First-principles data

At the HSE06 on r2SCAN geometries level, an O atom (bonded to 4 In; 3.00 Å from the defect) at an O vacancy holding one H (charge +1; as H on metal; the missing O was bonded to 3 In; nearest metals In at 2.1 Å, In at 2.3 Å, In at 2.6 Å, In at 2.9 Å and In at 3.3 Å) in non-crystalline In–Ga–Zn oxide with [In]:[Ga]:[Zn] = 5:1:6 (remark: such values missed their lab check; a learned potential made the glass) shows an oxygen-17 quadrupolar coupling C_Q of -1.80 MHz. According to PBE0-D3(BJ), gaseous RuCp2 has a permanent dipole moment of 0.00 D, an orbital energy of the HOMO of -6.02 eV, a calculated E_gap (HOMO-LUMO) of 5.87 eV, a ZPE of 446.1 kJ/mol, a standard absolute molar entropy, 298 K of 363 J/(mol K) and a harmonic wavenumber of the most intense infrared absorption of 829 cm^-1. At the one-shot HSE06 on r2SCAN+rVV10 orbitals and geometries level, a free-standing α-Al2O3(01-12) thin film (corundum, R-3c, 8 cation layers) (ε∥ = -2% (biaxial), both faces clean, (hkl) in the 4.8 × 4.8 × 13.0 Å setting) (remark: not checked against measurements; the k-mesh can miss a band edge) shows a mean IE of the two faces of 7.44 eV, an electron affinity χ (two-surface average) of 1.54 eV and a calculated bandgap energy (counting any surface states) of 5.90 eV. At the r²SCAN level, Ga-site W in ZnInGaO4 (space group R3m, rhombohedral) (ordered structure, +3 charge state) shows a smallest eigenvalue of the on-site force-constant matrix of W of 39.8 eV/Å², an on-site force constant of W along the intermediate principal axis of 56.1 eV/Å² and a maximum principal value of the onsite force-constant tensor Φii of the tungsten atom of 56.1 eV/Å².